Computed values

* WIr4Ag3 intermetallic in I4/mmm: PET-OMat-S (machine-learned potential) shear modulus (Hill average) 80.13 GPa, Young's modulus (Hill average) 211.7 GPa, elastic constant C11 291.1 GPa, elastic constant C12 159.1 GPa, elastic constant C13 155.4 GPa, elastic constant C33 254.3 GPa
* Yb4SiSe3 in I4/mmm: PET-OMat-S (machine-learned potential) shear modulus (Hill average) 43.72 GPa, Young's modulus (Hill average) 110.8 GPa, elastic constant C11 199.1 GPa, elastic constant C12 21.21 GPa, elastic constant C13 22.47 GPa, elastic constant C33 182.3 GPa
* NiAs-type IrSn in P63/mmc: MACE-MPA-0 (machine-learned potential) shear modulus (Hill average) 55.05 GPa, Young's modulus (Hill average) 148.9 GPa, elastic constant C11 194.7 GPa, elastic constant C12 136.9 GPa, elastic constant C13 140.4 GPa, elastic constant C33 334.6 GPa
* Pd2NiSn4 in C2/m: MACE-MPA-0 (machine-learned potential) shear modulus (Hill average) 22.58 GPa, Young's modulus (Hill average) 61.31 GPa, Poisson's ratio (Hill average) 0.358, longitudinal speed of sound in a polycrystal 3.462 km/s, transverse speed of sound in a polycrystal 1.629 km/s, elastic Debye temperature 198.5 K
* CuPdSn6 intermetallic in R-3, on the lattice of CuAuSn6: SevenNet-l3i5 (machine-learned potential) shear modulus (Hill average) 6.39 GPa, Young's modulus (Hill average) 18.32 GPa, elastic constant C11 60.10 GPa, elastic constant C12 47.93 GPa, elastic constant C13 41.34 GPa, elastic constant C33 46.97 GPa
* tin zinc telluride SnZnTe2 in P3m1: PET-MAD-S 1.6+D3(BJ) (machine-learned potential) shear modulus (Hill average) 13.57 GPa, Young's modulus (Hill average) 34.43 GPa, elastic constant C11 62.74 GPa, elastic constant C12 22.91 GPa, elastic constant C13 10.07 GPa, elastic constant C33 30.42 GPa
* Mn2Mo in P63/mmc: SevenNet-0 (machine-learned potential) shear modulus (Hill average) 44.12 GPa, Young's modulus (Hill average) 124.4 GPa, elastic constant C11 291.3 GPa, elastic constant C12 189.3 GPa, elastic constant C13 201.1 GPa, elastic constant C33 291.4 GPa
* Zr2PdCu3Al2 intermetallic in P3m1: MACE-MPA-0 (machine-learned potential) shear modulus (Hill average) 58.25 GPa, Young's modulus (Hill average) 152.1 GPa, elastic constant C11 205.4 GPa, elastic constant C12 98.84 GPa, elastic constant C13 83.67 GPa, elastic constant C33 229.9 GPa